Calculated properties

- Mo2 O11 Pa2 (space group Cmm2): hybrid DFT (HSE06) theoretical minimum direct band gap 3.53 eV